Computed values

crystal  space group  case  method  remark  result
AgGa2S3I  Cm, no. 8  -  DFT-PBEsol  without LO-TO splitting  top optical phonon 367 cm-1
LaSmRh4Si4  Cmmm  -1% biaxial strain in the (010) plane  DFT-HSE06  -  density of states within about 0.2 eV of the Fermi level 0.337 states/eV per atom; spin polarisation near the Fermi level 9.40 %
Ga6S2OSe6  Imm2, no. 44  fixed Al6S2OSe6 cell  DFT-r2SCAN  -  computed smallest direct gap 2.134 eV
Ta2V3W  R-3m, no. 166  +2% (11-20) biaxial strain  DFT-PBEsol  doubtful: the average over energy may be far from the value at the Fermi level itself, and can even change the other way  density of states within about 0.2 eV of the Fermi level 0.536 states/eV per atom